HSE06 hybrid DFT gives MgIn2SnN4 (I-42m) (on the lattice of MgIn2GeN4) a calculated minimum vertical band gap of 1.731 eV.
MACE-MPA-0 (machine-learned potential) gives Ni2Pd4Ge3 (Amm2) an atomic volume of 14.5 Å3/atom.
r2SCAN meta-GGA predicts that AlCrRh<sub>4</sub>Ga<sub>2</sub> (No. 123) has an atomic volume of 13.5 Å3/atom.
r2SCAN meta-GGA gives BaSiSe<sub>3</sub> (No. 12) an atomic volume of 29.2 Å3/atom.
r2SCAN+D3(BJ) gives C4H9NO2Se (P-1) (+1% uniaxial strain along [010], other dimensions held) (remark: doubtful) a m<sub>h</sub>* (harmonic average over directions) of 2.699 m_e.
PET-MAD-S 1.6+D3(BJ) (machine-learned potential) predicts that C4H4TlI3N2 (P-1) has a Voigt–Reuss–Hill shear modulus of 3.94 GPa, an aggregate Young's modulus Y (VRH) of 10.09 GPa and a Poisson's ratio from the Hill-averaged bulk and shear moduli of 0.281.
WC gives Pb<sub>2</sub>CaB<sub>6</sub>O<sub>12</sub> (No. 148) (remark: doubtful: it includes the strain energy of another functional's geometry) an E<sub>f</sub> of -2.33 eV atom⁻¹.
DFT (PBEsol) predicts that Fe<sub>2</sub>Co<sub>2</sub>Ni<sub>3</sub> (No. 65) has an E<sub>f</sub> of 0.02 eV atom⁻¹.
DFT (PBEsol) predicts that Ca<sub>4</sub>CdSn<sub>2</sub> (No. 166) (at 6 GPa) has an electronic DOS in a window of about ±0.2 eV centered on the Fermi energy of 0.289 states/eV per atom.
r2SCAN+rVV10 gives monoclinic CBr<sub>4</sub> (No. 15) (at 6 GPa) a conduction-band effective mass of 1.52 m_e.
DFT (PBEsol) predicts that Mn<sub>5</sub>Co<sub>6</sub>Ge (No. 71) (+1% uniaxial strain along [001]) has a magnetic moment per atom of 1.75 μB per atom.
PET-OMAD-S (machine-learned potential) predicts that B<sub>4</sub>Al<sub>2</sub>PSb<sub>5</sub> (No. 156) has an atomic volume of 19.8 Å3/atom.